Simulation summary

Formula, Case, Method, Remark, Piezoelectric constant e33 [C/m²], Piezoelectric constant e31 [C/m²], Piezoelectric constant e32 [C/m²], Piezoelectric constant e15 [C/m²], Piezoelectric constant e24 [C/m²]
"HfO2:(Sr,Nb) in the polar Pca2₁ phase, on 3.12% and 6.25% of cation sites respectively", "stress-free, one quasi-random Hf29Nb2SrO64 cell, single domain, axis 1 the long one and 3 along the polarization as counted from fluorite", HSE, not checked against measurements, -1.32, -2.20, -1.52, -0.31, 0.63
polar orthorhombic Hf0.5Zr0.5O2 (space group Pca2_1) with 3.12% of the cations replaced by La and 1.56% of the anions replaced by H, "stress-free, one quasi-random Zr16Hf15LaO63H cell, single domain, axis 1 the long one and 3 along the polarization as counted from fluorite", r²SCAN, not checked against measurements, -1.39, -1.91, -1.64, -0.31, 0.63